First-principles data

| Crystal | Symmetry | Case | Functional | Remark | Result |
|---|---|---|---|---|---|
| ZrHfO4 | Pc, monoclinic | complex formed by a Sr dopant on a Hf site and a Sr dopant on a Hf site (SrHf–SrHf), polar orthorhombic phase, Hf and Zr in alternate (001) planes, charge -2 | r2SCAN meta-GGA | such values missed their lab check | initial-state O 1s BE shift vs. pristine bulk (one atom, 3.0 Å from defect center) -0.77 eV; initial-state O 1s BE shift vs. pristine bulk (one atom, 3.1 Å from defect center) -0.76 eV; initial-state O 1s BE shift vs. pristine bulk (one atom, 3.5 Å from defect center) -0.14 eV; initial-state O 1s BE shift vs. pristine bulk (one atom, 3.6 Å from defect center) -0.64 eV; initial-state O 1s BE shift vs. pristine bulk (one atom, 3.9 Å from defect center) -0.61 eV; initial-state O 1s BE shift vs. pristine bulk (one atom, 4.0 Å from defect center) -0.48 eV |
| β-Ga2O3 | C2/m | Be on Ga's site next to Cl on O's site, charge +2, on the O site with 3 Ga at 1.84 to 1.94 Å and the Ga site with 4 O at 1.84 to 1.87 Å | r2SCAN meta-GGA | such values missed their lab check; the ground state's spin is unsure | initial-state O 1s BE shift vs. pristine bulk (one atom, 3.8 Å from defect center) 0.49 eV; initial-state O 1s BE shift vs. pristine bulk (one atom, 3.9 Å from defect center) 0.45 eV; O 1s XPS BE shift vs. pristine bulk in the initial-state approximation (single atom 4.0 Å from the defect centre, 4th highest in value of 4 environments at this distance) 0.43 eV; initial-state chemical shift of the oxygen 1s binding energy, referenced to the perfect host, for the atom with the 3rd highest value among 4 distinct kinds located 4.0 Å from the centre of the defect 0.91 eV; O 1s BE shift vs. defect-free bulk in the initial-state approximation (single atom 4.0 Å from the defect centre, 2nd highest in value of 4 environments at this distance) 1.05 eV; O 1s binding energy shift from the defect-free crystal in the initial-state approximation, for one atom 4.0 Å from the defect centre (highest value of 4 site types at this distance) 1.14 eV |
| monoclinic ZrO2 | P21/c | Ge on Zr's site next to Nb on Zr's site, charge -1 | r2SCAN meta-GGA | such values missed their lab check | O 1s BE(defective) − BE(pristine), initial state only, single atom, higher-valued of 2 kinds of site at 3.0 Å from the defect centre -0.09 eV; initial-state O 1s BE shift vs. pristine bulk (one atom, 3.1 Å from defect center) 0.49 eV; initial-state O 1s BE shift vs. pristine bulk (one atom, 3.3 Å from defect center) -0.65 eV; initial-state O 1s BE shift vs. pristine bulk (one atom, 3.8 Å from defect center) 0.15 eV; oxygen 1s initial-state core-level shift (CLS) in binding energy with respect to the pristine crystal, for the one atom with the lower value among 2 inequivalent types 3.9 Å from the center of the defect -0.17 eV; O 1s BE(defective) − BE(pristine), initial state only, single atom, higher-valued of 2 kinds of site at 3.9 Å from the defect centre 0.23 eV |
| monoclinic HfO2 | - | complex formed by a Ba dopant on a Hf site and a W dopant on a Hf site (BaHf–WHf), charge 0 | r2SCAN meta-GGA | such values missed their lab check | initial-state O 1s BE shift vs. pristine bulk (one atom, 1.3 Å from defect center) 0.69 eV; initial-state O 1s BE shift vs. pristine bulk (one atom, 1.5 Å from defect center) 0.96 eV; initial-state O 1s BE shift vs. pristine bulk (one atom, 2.4 Å from defect center) 1.15 eV; initial-state O 1s BE shift vs. pristine bulk (one atom, 2.6 Å from defect center) 0.05 eV; initial-state O 1s BE shift vs. pristine bulk (one atom, 2.9 Å from defect center) -0.75 eV; initial-state O 1s BE shift vs. pristine bulk (one atom, 3.0 Å from defect center) -0.31 eV |